DFT results

Compound & Space group & Functional & Permittivity at 633 nm (ε1) & Permittivity at 633 nm (ε2) \\
\hline
Ti$_{2}$WAu & P4/mmm & r2SCAN & 5.4 & 29 \\
EuHg3 & P63/mmc & r2SCAN & -4.9 & 9.0 \\
Cs3Hg2CdBr9 & P-3m1 & r2SCAN+rVV10 & 4.6 & 1.3 \\
CaPd$_{4}$Cu$_{2}$ & I4/mmm & r2SCAN & -2.3 & 15 \\
Rh3CuB2 & C2/m & r2SCAN & -2.9 & 22 \\
Ra$_{2}$AmWO$_{6}$ & Fm$\bar{3}$m & r2SCAN+U & 1.3 & 0.01 \\
Hf2TiCu & P4/mmm & r2SCAN & -10 & 24 \\
CaYSc2 & P4mm & r2SCAN & -5.2 & 15 \\
La2MgRh2 & P4/mbm & r2SCAN & -0.59 & 23 \\
Ti8Ge2C3N3 & P-3m1 & r2SCAN & -6.3 & 26 \\
Ca2Au2In3 & C2/m & r2SCAN & -12 & 15 \\
La$_{2}$Ir$_{3}$Al & R$\bar{3}$m & r2SCAN & 2.4 & 23 \\
Ni5Cu & P4/mmm & r2SCAN & -14 & 20 \\
Ca$_{2}$MgAl & P4/mmm & r2SCAN & -0.56 & 17 \\
ZrNbCu$_{2}$Ge$_{4}$ & P4mm & r2SCAN & 2.1 & 31 \\
CaPd$_{2}$Ga$_{5}$ & Immm & r2SCAN & -14 & 26 \\
Mn$_{6}$NiPt & P4/mmm & r2SCAN & 7.3 & 21 \\
SrRhAgAs & P4/nmm & r2SCAN & -3.3 & 9.5 \\
LaYPdAg & F$\bar{4}$3m & r2SCAN & 1.4 & 11 \\
Sc$_{4}$MgGa$_{5}$ & P4/mmm & r2SCAN & -3.9 & 26 \\
SrCa$_{2}$Zn$_{2}$Si$_{2}$ & R$\bar{3}$m & r2SCAN+rVV10 & 9.8 & 12 \\
ErPt & Pnma & r2SCAN & 0.75 & 13 \\
LaCu$_{2}$In$_{5}$ & Immm & r2SCAN & -12 & 33 \\
Zr$_{3}$RhIr$_{2}$ & Immm & r2SCAN & 2.7 & 25 \\
Nb6NiRu & I4/mmm & r2SCAN & -9.8 & 33 \\
Y2ScSb3 & C2/m & r2SCAN+rVV10 & 8.1 & 13 \\
YInSn & Cmcm & r2SCAN & -5.5 & 20 \\
Y4PdCu3 & Pmm2 & r2SCAN & -8.1 & 12 \\
Cu$_{4}$AgBi & F$\bar{4}$3m & r2SCAN & -12 & 19 \\
SrScIn & P4/nmm & r2SCAN & 2.5 & 16 \\
W$_{5}$NiIr$_{4}$ & P4/mmm & r2SCAN & 2.4 & 30 \\
Y$_{3}$Mg$_{2}$Zn$_{2}$ & C2/m & r2SCAN & -1.1 & 16 \\